Calculated properties

We ran r2SCAN on ordered UMo₀.₅W₀.₅N₄ in I4/mmm, #139 and found that its mass density is 11.00 g/cm³, its average nearest-neighbour interatomic distance is 2.170 Å, its a is 5.089 Å, its cell length c is 10.12 Å, its avg. distance from W to its 8 NNs is 2.155 Å and its avg. distance from Mo to its 8 NNs is 2.174 Å.

We ran MACE-MPA-0 (machine-learned potential) on Mo12RhPb3 in Fm-3 and found that its cell volume per atom is 16.7 Å³/atom.

When ordered Ga₀.₅Al₀.₅Te₀.₅S₀.₅ in P3m1, #156 is calculated with LDA, the calculated bandgap is 0.78 eV.

When the (110) surface of Ca2NH in Fd-3m (8.8 Å film) is calculated with TASK (remark: doubtful: the result may have an error that comes from the set-up or the analysis), the calculated direct band gap is 1.550 eV.

We ran r2SCAN+rVV10 on a neutral O interstitial in Ti2CSb in R-3m (28-atom cell) and found that its density of states N(E) averaged over approximately E_F ± 0.4 eV is 0.663 states/eV per atom.

We ran LDA on a (110)-oriented Co₃Cu₂Al₈ surface in Cmmm, #65 (slab thickness = 13.1 Å) and found that its density of states N(E) averaged over approximately E_F ± 0.2 eV is 0.441 states/eV per atom.

When neutral V_{Zn} (next to 4 Cu, 2 Rh and 6 Zn) in RhCu₂Zn₅ in C2/m, #12 (32 atoms per supercell, pure elements as reference) is calculated with r2SCAN, the defect formation energy is 1.17 eV.

When a (100)-oriented ordered Cd₀.₅Zn₀.₅S₀.₅Se₀.₅ surface in Pmn2₁, #31 (slab thickness = 6.1 Å) is calculated with HSE06, the IP is 6.54 eV.

We ran WC on a (110) film of NiFe (about 9 Å thick ({100} on the underlying cubic axes), with Ru for the outermost Fe) and found that its electron work function is 4.97 eV.

When ordered Mg₀.₁₂₅Cd₀.₂₅Zn₀.₆₂₅O in Pm, #6 is calculated with r2SCAN, the conduction-band effective mass is 0.17 m0.

When neutral Ga_{P} (site 4 of 4) in ordered Ga₀.₈₇₅Al₀.₁₂₅P₀.₅As₀.₅ in R3m, #160 (48-atom host supercell) is calculated with PBEsol (remark: doubtful: the moment doesn't fit the electron count, so bands are partly filled on this k-mesh), the net spin magnetisation per cell is 0.893 μ_B and the largest atomic spin magnetic moment is 0.109 μ_B.

When a (010)-oriented MnFe₃Co surface in Cm, #8 (slab thickness = 3.9 Å) is calculated with r2SCAN, the surface formation energy is 2.32 J m⁻².

We ran r2SCAN on a (11-20)-oriented LaHfGe₃ surface in P6₃/mmc, #194 (slab thickness = 6.4 Å) and found that its density of states N(E) averaged over approximately E_F ± 0.2 eV is 0.552 states/eV per atom.

We ran PBEsol on Ag₂SbAsSe₂ in Pmn2₁, #31 and found that its cell volume per atom is 26.7 Å³/atom.

We ran BEEF-vdW on a (100)-oriented W₂Mo₈Cr surface in C2/m, #12 (slab thickness = 15.3 Å) and found that its electron work function is 4.44 eV.

We ran WC on YGaO3 in R-3c and found that its cell volume per atom is 11.1 Å³/atom.

We ran r2SCAN on a (11-20)-oriented SrMgPd₂ surface in R-3m, #166 (slab thickness = 4.5 Å) and found that its density of states N(E) averaged over approximately E_F ± 0.2 eV is 0.506 states/eV per atom.

We ran r2SCAN on neutral V_{P} (site 3 of 4) in InGa₆P₇ in Imm2, #44 (28-atom host supercell) and found that its mean radial displacement of the defect's first coordination shell (positive outward) is -0.205 Å and its maximum change in position of a host atom is 0.812 Å.

When a neutral Co-on-Au antisite in V2Co2Au in P4/mbm (30-atom cell) is calculated with PBEsol, the density of states N(E) averaged over approximately E_F ± 0.4 eV is 0.988 states/eV per atom, the spin polarisation near the Fermi level is 0.18 %, the net spin magnetisation per cell is 0.294 μ_B and the largest atomic spin magnetic moment is 0.372 μ_B.

When a (11-20) film of KBaBi (about 12 Å thick) is calculated with N12-SX, the calculated direct band gap is 0.153 eV.

When Sc₄Pt₂Ag in R-3m, #166 is calculated with BEEF-vdW, the density of states N(E) averaged over approximately E_F ± 0.2 eV is 0.860 states/eV per atom.

We ran HSE12s on the (110) surface of WNi3Zn2 in P4/mmm (3.8 Å film) (remark: doubtful: it includes the strain energy of another functional's geometry) and found that its surface formation energy is 2.02 J m⁻².

When a (110)-oriented Cs₂TaF₂Br₄ surface in C2/m, #12 (slab thickness = 18.3 Å) is calculated with r2SCAN, the density of states N(E) averaged over approximately E_F ± 0.2 eV is 0.541 states/eV per atom.

When a (100)-oriented MgZn₂S₂Te surface in Imm2, #44 (slab thickness = 8.0 Å) is calculated with r2SCAN, the surface formation energy is 0.35 J m⁻².